compound	theory	remark	thermochemical threshold at 0 K [eV]
electron ionization of gaseous Ni(OH)2 with neutral loss of Ni(OH) to leave OH⁺ and 2 free electrons	CCSD(T)//ωB97X-D3(BJ)	not checked against measurements; spin-contaminated	17.14